Within DD-PBE0 on HSE06 geometries, a F–S defect pair (F$_\text{i}$–S$_\text{O}$) in m-HfO$_{2}$ (charge 0, spin 1/2, on the O site with 3 Hf at a mean 2.08 Å, about C1 symmetry, nucleus: Hf with 7 O at 2.10 to 2.25 Å and 1 S at 2.55 Å, 2.55 Å from the atom with the most spin) (remark: this charge is never the stable one) is found to have a Voronoi spin population of the atom of -0.002 electrons.

A vacancy–S defect pair (v$_\text{Si}$–S$_\text{C}$) in 4H-SiC in P6$_{3}$mc (4H polytype, charge +1, spin 3/2, on the hexagonal site of Si and the quasi-cubic site of C, about Cs symmetry, nucleus: Si with 4 C at 1.85 to 1.89 Å, 1.85 Å from the atom with the most spin, mean of 2 alike) was studied in r²SCAN on HSE06 geometries (remark: a state with opposed spins is lower; the ground state is unsure), where its Voronoi spin population of the atom equals 0.008 electrons.